Computed values

Compound  Symmetry  System  Functional  Result
MgZn2P2  P-3m1  -  r²SCAN  lowest zone-centre optic mode frequency (negative when imaginary) 98.81 cm⁻¹; isotropic average of the lattice thermal conductivity tensor at 300 K 3.495 W m⁻¹ K⁻¹; phonon thermal conductivity κph in the plane normal to c at 300 K 3.862 W m⁻¹ K⁻¹; c-axis component of the lattice thermal conductivity tensor at 300 K 2.760 W m⁻¹ K⁻¹; average κL at 300 K (isotopically pure) 3.544 W m⁻¹ K⁻¹
SiP  R-3m  external pressure of 3 GPa  PBEsol+D3(BJ)  lowest zone-centre optic mode frequency (negative when imaginary) 99.55 cm⁻¹
β-WB  Cmcm  +2.4% uniaxial strain along [010]  PET-OMat-S (machine-learned potential)  lowest zone-centre optic mode frequency (negative when imaginary) 146.7 cm⁻¹
KMg4As3  P4/mmm  -  GGA-PBEsol  lowest zone-centre optic mode frequency (negative when imaginary) 39.51 cm⁻¹
chalcopyrite CuInSe2  I-42d  -  N12  lowest zone-centre optic mode frequency (negative when imaginary) 61.49 cm⁻¹
InGa4N3As2  R3m  -  PET-OMAD-S (machine-learned potential)  lowest zone-centre optic mode frequency (negative when imaginary) 38.36 cm⁻¹
Ta3Cu  Cmmm  -  LDA  lowest zone-centre optic mode frequency (negative when imaginary) 66.10 cm⁻¹
CdPt5As  P4/mmm  on the lattice of CdPt5P  HSE06  lowest zone-centre optic mode frequency (negative when imaginary) 75.51 cm⁻¹
AlNbO4  I-4m2  -2% (001) biaxial strain  GGA-PBEsol  lowest zone-centre optic mode frequency (negative when imaginary) 161.5 cm⁻¹
Cu2IrAg  P4/mmm  -  r²SCAN  lowest zone-centre optic mode frequency (negative when imaginary) 29.17 cm⁻¹
ordered GaP0.4As0.4Sb0.2  R3m  external pressure of 6 GPa  GAM  lowest zone-centre optic mode frequency (negative when imaginary) 41.68 cm⁻¹
GaAsSiSe  P3m1  -  rev-vdW-DF2  lowest zone-centre optic mode frequency (negative when imaginary) 61.73 cm⁻¹
ordered AlP0.4As0.2Sb0.4  R3m  lattice fixed to that of Ga5P2AsSb2  GGA-PBEsol  lowest zone-centre optic mode frequency (negative when imaginary) 37.88 cm⁻¹
TiMnRhGe  F-43m  -1.6% biaxial strain in the (001) plane  MACE-MPA-0 (machine-learned potential)  lowest zone-centre optic mode frequency (negative when imaginary) 177.5 cm⁻¹
CaMg2Pt3  P4/mmm  lattice fixed to that of CaMg2Au3  PET-OMat-S (machine-learned potential)  lowest zone-centre optic mode frequency (negative when imaginary) 49.69 cm⁻¹
ZrV2S2Se4  C2/m  -  rVV10  lowest zone-centre optic mode frequency (negative when imaginary) 64.58 cm⁻¹
Co2RhAl  P4/mmm  -  r²SCAN  lowest zone-centre optic mode frequency (negative when imaginary) 172.9 cm⁻¹
GeSi6C  P3m1  +0.5% (0001) biaxial strain  r²SCAN  lowest zone-centre optic mode frequency (negative when imaginary) 73.34 cm⁻¹
MgSbO2F  P2_1/m  -1% uniaxial deformation along [001]  r2SCAN+rVV10  lowest zone-centre optic mode frequency (negative when imaginary) 83.52 cm⁻¹
Zn2AlBiO6  R3  -1% (11-20) biaxial strain  GGA-PBEsol  lowest zone-centre optic mode frequency (negative when imaginary) 122.5 cm⁻¹
K2MgCdAs2  P-4m2  -  BEEF-vdW  lowest zone-centre optic mode frequency (negative when imaginary) 78.89 cm⁻¹
GeF4  I-43m  at 6 GPa  PET-OMat-S+D3(BJ) (machine-learned potential)  lowest zone-centre optic mode frequency (negative when imaginary) 147.5 cm⁻¹
IrAl4  R-3m  -  GGA-PBEsol  lowest zone-centre optic mode frequency (negative when imaginary) 87.36 cm⁻¹
SnO2  I4/m  on the lattice of PbO2  GGA-PBEsol  lowest zone-centre optic mode frequency (negative when imaginary) 75.27 cm⁻¹